Computed values

Nb2CSb MAX phase (P63/mmc) was studied in SevenNet-l3i5 (machine-learned potential), where its bulk modulus equals 156 GPa.
ScRh2Si2 (scandium rhodium silicide) (I4/mmm) was studied in vdW-DF2 (remark: without LO-TO splitting), where its highest zone-center phonon frequency equals 467 cm-1.
rock salt InP (+1% biaxial strain in the (110) plane, other dimensions held) was studied in r2SCAN, where its density of states within about 0.2 eV of the Fermi level equals 0.517 states/eV per atom, its mean Fermi velocity equals 6.951 10⁵ m/s, its energy relative to the unstrained cell equals 2.544 meV/atom and its mean in-plane stress, positive in tension equals 1.906 GPa.
BaTe (barium telluride) (Pm-3m) (-0.5% biaxial strain in the (001) plane) was studied in HSE06, where its computed band gap equals 1.48 eV.